DFT results

At the HSE06+D3 level, a nanosheet of ordered W0.5Mo0.5S2 (Pc) (1-layer-thick film) shows a cleavage energy of 0.4 J/m2.
According to N12, MgLaNi2P2(11-20) surface (P-3m1) (5.9 Å thick) has a computed E_gap of 0.0 eV.
According to r²SCAN, Ta incorporated on the Zr sublattice in ZrIr2In (P4/mmm) (1 of 8 replaced) has an energy of substitution of 1.4 eV.
At the mBEEF level, Mg2HfZn3 (P4/mmm) shows a DOS near EF (about ±0.2 eV) of 0.367 states/eV per atom.
According to r²SCAN, Ti3WCo2(101) surface (P4/mmm) (11.5 Å thick) has a DOS near EF (about ±0.2 eV) of 0.993 states/eV per atom.
At the BEEF-vdW level, Ca incorporated on the Ba sublattice in Ba2IrO4 (I4/mmm) (1 of 10 replaced) shows a DOS near EF (about ±0.4 eV) of 0.488 states/eV per atom.
At the HSE06 level, MoRu6Al5(001) surface (Immm) (19.0 Å thick) (remark: doubtful: it includes the strain energy of another functional's geometry) shows a specific surface energy of 2.5 J/m2.
At the LDA level, a neutral In-on-Te antisite (site 2 of 3) in Ba2InTe4 (P21/m) (28-atom simulation cell) (remark: doubtful) shows a DOS near EF (about ±0.4 eV) of 0.191 states/eV per atom.
According to BEEF-vdW, Nb incorporated on the Y sublattice in tetragonal yttrium dicarbide (1 of 8 replaced) has an energy of substitution of 2.6 eV.
According to LDA, MnSnSe4 (C2/m) has a DOS near EF (about ±0.4 eV) of 0.404 states/eV per atom, a near-EF spin polarization of -5.02 % and a maximum local spin moment of 2.931 Bohr magnetons.
According to HSEsol, Ti2SbTe2 (R-3m) has a DOS near EF (about ±0.2 eV) of 0.441 states/eV per atom.
According to r²SCAN, a neutral Ge vacancy (next to 2 Co and 2 Ru) in La2Co3RuGe4 (P-4m2) (30-atom cell) has a DOS near EF (about ±0.4 eV) of 0.649 states/eV per atom, a near-EF spin polarization of 4.54 % and a maximum local spin moment of 1.078 Bohr magnetons.
At the MS-B86bl level, Ti4N3 (I4/mmm) shows a DOS near EF (about ±0.4 eV) of 0.518 states/eV per atom.
According to r²SCAN, Mg incorporated on the In sublattice in In2Ga2AlAs5 (I-4m2) (1 of 6 replaced) has a length of lattice vector a of 4.099 angstrom, a unit cell dimension c of 29.55 angstrom, a ⟨dNN⟩ (dopant site, 4-fold coordination) of 2.579 angstrom and a ΔV/V (per-atom volumes) of -0.527 %.
According to r2SCAN+rVV10, Cd incorporated on the Ga sublattice (site 1 of 2) in AgAuGa2Se4 (I-4) (1 of 10 replaced) has a computed largest gap near EF of 0.372 eV and a computed ε(lowest unoccupied) − ε(highest occupied) of 0.000 eV.
At the r2SCAN+D3(BJ)-ATM level, MgCdSeTe(11-20) surface (R3m) (11.0 Å thick) (remark: doubtful: it includes the strain energy of another functional's geometry) shows a specific surface energy of 0.4 J/m2.
According to HSEsol, a neutral Ca-site vacancy in CaMgSn6 (P4/mmm) (32-atom simulation cell) has a DOS near EF (about ±0.4 eV) of 0.399 states/eV per atom.
At the HSE06 level, LaFeIn5 (P4/mmm) (remark: not the ground state; doubtful: the cells may be in different spin or electronic states, so their differences needn't come from the stated change) shows a DOS near EF (about ±0.4 eV) of 0.460 states/eV per atom, a near-EF spin polarization of -14.27 % and a maximum local spin moment of 3.035 Bohr magnetons.
According to PBEsol, SrMnTeO6 (P312) has a volume per atom of 13 Å³/atom.
According to r²SCAN, BaSrCu2O8 (P1) (remark: doubtful: two programs disagree under PBEsol) has an average electron effective mass of 1.90 m_0.
According to SOGGA, Ba4Mg5La (P4/mmm) (remark: doubtful) has a DOS near EF (about ±0.2 eV) of 0.997 states/eV per atom.
According to r2SCAN+SOC, a neutral Br interstitial in Cs2NbBr2I4 (I4/mmm) (36-atom simulation cell) has a DOS near EF (about ±0.4 eV) of 0.657 states/eV per atom.
According to HSE06, ZrNbGa (P4/nmm) has a computed E_gap of 0.0 eV.
According to PBEsol, neutral interstitial H in Zn3SSe2 (P3m1) (36-atom simulation cell) (remark: doubtful: the moment doesn't fit the electron count, so bands are partly filled on this k-mesh) has a net spin magnetic moment per cell of 0.875 Bohr magnetons and a maximum local spin moment of 0.111 Bohr magnetons.